DFT (r2SCAN) predicts that In3IrCa2 (space group P63/mmc) has a formation energy per atom of -0.54 eV atom⁻¹.
DFT (r2SCAN) gives Ti3Ni2In3 (space group P-62m) a plasma frequency of 3.01 eV, a Fermi velocity v_F (rms) of 2.95 ×10⁵ m/s, a λ × ρ_0 of 18.0 ×10⁻¹⁶ Ω m², a smallest intraband plasma frequency of 1.95 eV, an ω_p,max of 4.44 eV and a ρλ product along the best axis of 9.01 ×10⁻¹⁶ Ω m².
r²SCAN+U predicts that Ni2As2O7 (space group P1) has an elastic stiffness C24 of 14.1 GPa, an elastic stiffness C25 of 8.3 GPa, an elastic stiffness C26 of 4.9 GPa, an elastic stiffness C34 of 1.4 GPa, an elastic stiffness C35 of -12.1 GPa and an elastic stiffness C36 of 4.4 GPa.
DFT (r2SCAN) gives Al9Rh2Y (space group I41/amd) an unscreened Drude plasma frequency ħω_p of 2.37 eV, a lowest of the three principal unscreened plasma energies of 2.03 eV, an energy of the lowest-lying plasmon of 16.74 eV, a −ε_1/ε_2 at 633 nm of 0.05, a solar absorptivity of the opaque material of 37 % and a T_lum (film thickness 10 nm) of 16 %.
DFT (r2SCAN) gives Ag4Cl3F (space group Pmmn) a ΔE_hull of 44 meV per atom, a cohesive energy of the solid of 2.76 eV atom⁻¹ and a ρ_calc of 5.48 g/cm3.
r²SCAN+rVV10 gives C8H6AgN3 (space group P21/c) an elastic stiffness C44 of 18.3 GPa, an elastic stiffness C55 of 3.4 GPa, an elastic stiffness C66 of 4.3 GPa, an elastic stiffness C15 of 0.4 GPa, an elastic stiffness C25 of -1.7 GPa and an elastic stiffness C35 of 0.6 GPa.
r²SCAN+rVV10 predicts that Cs2MgPu2S6 (space group C2/m) has a μ_Pu of 4.01 Bohr magnetons.
DFT (r2SCAN) predicts that recoil-free γ-ray resonance absorption by iridium-193 in Ga4Ir2Co (space group R-3m) has an isomeric shift of iridium referred to Ir metal of 0.36 mm/s.
DFT (r2SCAN) predicts that Sc2O7Te2 (space group C2/c) has a ΔE_hull of 80 meV per atom, a cohesive energy of the solid of 5.24 eV atom⁻¹, a ρ_calc of 4.53 g/cm3 and an energy of formation including the spin-orbit interaction of -2.274 eV atom⁻¹.
r²SCAN+rVV10 predicts that AuCoTe4 (space group C2/m) has a main component V_zz of the EFG tensor at Co of 1.53 ×10²¹ V/m², a Co quadrupolar asymmetry parameter η_Q of 0.47, an absolute value of eQV_zz/h at the cobalt nucleus of 15.5 MHz and a highest-frequency Co NQR line of 3.25 MHz.
DFT (r2SCAN) predicts that Ni4PtZn3 (space group Pmma) has a plasma frequency of 3.25 eV, a Fermi velocity v_F (rms) of 2.61 ×10⁵ m/s, a λ × ρ_0 of 13.9 ×10⁻¹⁶ Ω m², a smallest intraband plasma frequency of 3.12 eV, an ω_p,max of 3.46 eV and a ρλ product along the best axis of 12.2 ×10⁻¹⁶ Ω m².
DFT (r2SCAN) gives AlVIr2 (space group P4/mmm) a volume per atom of 13.6 Å^3/atom.
DFT (r2SCAN) gives Rh3YGe2 (space group P6/mmm) a bulk modulus B of 174 GPa.
DFT (r2SCAN) predicts that Sc3C2 (space group R-3c) has a main component V_zz of the EFG tensor at Sc of 6.80 ×10²¹ V/m², a Sc quadrupolar asymmetry parameter η_Q of 0.52, an absolute value of eQV_zz/h at the scandium nucleus of 36.2 MHz, a highest-frequency Sc NQR line of 7.53 MHz, a main component V_zz of the EFG tensor at C of 0.32 ×10²¹ V/m² and a C quadrupolar asymmetry parameter η_Q of 0.00.
r²SCAN+rVV10 gives BiCl2F (space group Immm) a calculated minimum direct energy gap of 3.41 eV and a calculated band-gap energy (incl. SOC) of 2.22 eV.
DFT (r2SCAN) predicts that ZnNi2Zr (space group P63/mmc) has an average Bader charge of Zr of 1.62 e, an average Bader charge of Ni of -0.80 e and an average Bader charge of Zn of -0.03 e.
DFT (r2SCAN) gives CaRh6GeAs3 (space group P-6m2) an optical absorption per unit volume of a small spherical particle in water between 400 and 700 nm of 13 μm²/μm³ and an optical absorption per unit volume of a small spherical particle in water between 700 and 1350 nm of 4.7 μm²/μm³.
DFT (r2SCAN) gives Gd(OH)2Cl (space group P21/m) a hole effective mass along the a axis of 1.5 m0, a hole eff. mass (b direction) of 2.1 m0 and an effective mass of holes along c* of 3.7 m0.
r²SCAN+rVV10 gives C22H24N2O18 (space group P-1) a 2p orbital population per N atom (occupied states) of 3.9 and a centre of gravity of the occupied N 2p states with respect to the top of the valence band of -6.57 eV.
DFT (r2SCAN) predicts that NiMgSc3 (space group P21/m) has an absolute value of eQV_zz/h at the nickel nucleus of 36.1 MHz and a highest-frequency Ni NQR line of 18.7 MHz.
DFT (r2SCAN) predicts that Pb2Nb2O3(SeO3)4 (space group C2/c) has a VB1–VB2 splitting of 0.00 eV.
r²SCAN+U gives MoYO4 (space group C2/c) a main component V_zz of the EFG tensor at Y of -3.91 ×10²¹ V/m², an Y quadrupolar asymmetry parameter η_Q of 0.92, a main component V_zz of the EFG tensor at Mo of 2.58 ×10²¹ V/m², a Mo quadrupolar asymmetry parameter η_Q of 0.64, an absolute value of eQV_zz/h at the molybdenum nucleus of 1.37 MHz and a highest-frequency Mo NQR line of 0.386 MHz.
DFT (r2SCAN) predicts that NpBi2PbO8 (space group Cmmm) has a calculated band-gap energy (incl. SOC) of 0.00 eV.
DFT (r2SCAN) gives Ba4MgAg3 (space group Pmm2) an elastic stiffness C44 of 9.6 GPa, an elastic stiffness C55 of 10.6 GPa and an elastic stiffness C66 of 11.1 GPa.